DFT results

crystal & space group & system & functional & result & experiment \\
\hline
rutile-type ZrO2 & P42/mnm & - & r2SCAN meta-GGA & mass per unit volume 5.302 g/cc; ⟨dNN⟩ 2.105 Å; unit cell dimension a 4.868 Å; c-axis lattice parameter 3.257 Å; minimum distance from Zr to any other atom 2.105 Å & ZrO2 (phase not stated): density 5.7 g/cm³ (298 K) \\
β-Si3N4 & - & - & DFT (PBEsol) & mass per unit volume 3.177 g/cc; ⟨dNN⟩ 1.737 Å; unit cell dimension a 7.627 Å; c-axis lattice parameter 2.911 Å; average Si-site bond length (4 nearest neighbors) 1.739 Å & density 3.2 g/cm³ (β, whisker), a = 7.606 Å (β) \\
Ag2Se & Pn-3m, cubic & - & DFT (PBEsol) & mass per unit volume 5.594 g/cc; ⟨dNN⟩ 2.422 Å; unit cell dimension a 5.593 Å; average Se-site bond length (4 nearest neighbors) 2.422 Å & Ag2Se (P212121): density 8 g/cm³ \\
PbVNAs & P3m1, trigonal & - & DFT (PBE) & mass per unit volume 7.543 g/cc; ⟨dNN⟩ 2.262 Å; unit cell dimension a 3.263 Å; c-axis lattice parameter 8.286 Å; average V-site bond length (3 nearest neighbors) 1.905 Å & - \\
WS3 & P4/ncc & - & DFT (PBEsol) & mass per unit volume 4.832 g/cc; ⟨dNN⟩ 2.195 Å; unit cell dimension a 5.792 Å; c-axis lattice parameter 11.47 Å; average distance from the S site to the atoms in its nearest-neighbour shell 2.264 Å & - \\
MoHg6 & Fm-3m, cubic & - & DFT (PBEsol) & mass per unit volume 14.19 g/cc; ⟨dNN⟩ 2.995 Å; unit cell dimension a 8.472 Å; average Mo-site bond length (12 nearest neighbors) 2.995 Å & - \\
TaNbC2 & P3m1, trigonal & - & r2SCAN meta-GGA & mass per unit volume 11.07 g/cc; ⟨dNN⟩ 2.235 Å; unit cell dimension a 3.104 Å; c-axis lattice parameter 16.07 Å; average C-site bond length (6 nearest neighbors) 2.237 Å & - \\
Ag5NBr2 & R-3m, rhombohedral & - & DFT (PBEsol) & mass per unit volume 7.465 g/cc; ⟨dNN⟩ 2.511 Å; unit cell dimension a 4.059 Å; c-axis lattice parameter 33.35 Å; average Br-site bond length (7 nearest neighbors) 2.934 Å & - \\
InGa3Te4 & P3m1 & - & PBE+D3(BJ) & mass per unit volume 5.581 g/cc; ⟨dNN⟩ 2.627 Å; unit cell dimension a 4.133 Å; c-axis lattice parameter 16.78 Å; average Te-site bond length (3 nearest neighbors) 2.726 Å & - \\
HfTaSi4 & Amm2, orthorhombic & - & DFT (PBEsol) & mass per unit volume 8.513 g/cc; ⟨dNN⟩ 2.542 Å; unit cell dimension a 3.627 Å; b-axis lattice constant 3.609 Å; c-axis lattice parameter 14.06 Å; average Hf-site bond length (10 nearest neighbors) 2.756 Å & - \\
Ca2ScNbO6 & P4/mmm, tetragonal & - & DFT (PBE) & mass per unit volume 3.963 g/cc; ⟨dNN⟩ 2.119 Å; unit cell dimension a 4.027 Å; c-axis lattice parameter 8.113 Å; average Sc-site bond length (6 nearest neighbors) 2.046 Å & - \\
BaIn2 & P4/nmm, tetragonal & -1.5% [110] uniaxial strain & DFT (PBEsol) & mass per unit volume 6.172 g/cc & - \\
antiperovskite Li3OF & - & - & DFT (PBEsol) & mass per unit volume 1.909 g/cc; ⟨dNN⟩ 1.975 Å; unit cell dimension a 3.648 Å; average F-site bond length (12 nearest neighbors) 2.580 Å & - \\
WP & P-6m2, hexagonal & - & DFT (PBE) & mass per unit volume 12.17 g/cc; ⟨dNN⟩ 2.468 Å; unit cell dimension a 3.246 Å; c-axis lattice parameter 3.212 Å; average W-site bond length (6 nearest neighbors) 2.468 Å & WP (MnP-type, Pnma): density 12.3 g/cm³ \\
SnSiO4 & P321, trigonal & - & r2SCAN meta-GGA & mass per unit volume 3.004 g/cc; ⟨dNN⟩ 1.743 Å; unit cell dimension a 5.299 Å; c-axis lattice parameter 9.584 Å; average Sn-site bond length (4 nearest neighbors) 1.933 Å & - \\
NbSiC2 & P3m1, trigonal & - & DFT (PBE) & mass per unit volume 4.870 g/cc; ⟨dNN⟩ 1.975 Å; unit cell dimension a 3.219 Å; c-axis lattice parameter 11.02 Å; average Nb-site bond length (4 nearest neighbors) 2.077 Å & - \\
Ru3SiGe4 & P3m1, trigonal & - & r2SCAN meta-GGA & mass per unit volume 7.303 g/cc; ⟨dNN⟩ 2.427 Å; unit cell dimension a 3.899 Å; c-axis lattice parameter 10.74 Å; average Ru-site bond length (4 nearest neighbors) 2.433 Å & - \\
cubic Cs3Sb & - & -1.2% [110] uniaxial strain & DFT (PBEsol) & mass per unit volume 4.692 g/cc; ⟨dNN⟩ 3.903 Å; min. Sb–1NN distance 3.902 Å; first-shell Sb bond distance (max.) 3.920 Å; ⟨ε⊥⟩ 0.410 % & unstrained Cs3Sb (cubic, Fm-3m): density 4.4 g/cm³ \\
Hf2Sn2PtS10 & P3m1, trigonal & - & rev-vdW-DF2 & mass per unit volume 5.638 g/cc; ⟨dNN⟩ 2.534 Å; unit cell dimension a 3.634 Å; c-axis lattice parameter 28.59 Å; average S-site bond length (3 nearest neighbors) 2.534 Å & - \\
Pb2InTaO6 & Pmm2, orthorhombic & - & rev-vdW-DF2 & mass per unit volume 9.239 g/cc; ⟨dNN⟩ 2.064 Å; unit cell dimension a 4.025 Å; b-axis lattice constant 8.204 Å; c-axis lattice parameter 4.388 Å; average Ta-site bond length (5 nearest neighbors) 1.970 Å & - \\
Ga2NSb & R3m & - & DFT (PBE) & mass per unit volume 5.748 g/cc; ⟨dNN⟩ 2.174 Å; unit cell dimension a 3.712 Å; c-axis lattice parameter 19.99 Å; average Sb-site bond length (4 nearest neighbors) 2.646 Å & - \\
In3AlO6 & R32 & R3 order with 38% unlike pairs & DFT (PBE) & mass per unit volume 6.446 g/cc; ⟨dNN⟩ 2.033 Å; unit cell dimension a 5.393 Å; c-axis lattice parameter 28.69 Å & - \\
Y3CH5 & P-62m, hexagonal & - & r2SCAN meta-GGA & mass per unit volume 4.057 g/cc; ⟨dNN⟩ 2.234 Å; unit cell dimension a 6.305 Å; c-axis lattice parameter 3.374 Å; average distance from the H site to the atoms in its nearest-neighbour shell 2.343 Å & - \\
Cu3PdN & Pm-3m, cubic & - & DFT (PBEsol) & mass per unit volume 9.238 g/cc; ⟨dNN⟩ 2.070 Å; unit cell dimension a 3.824 Å; average Cu-site bond length (2 nearest neighbors) 1.912 Å & - \\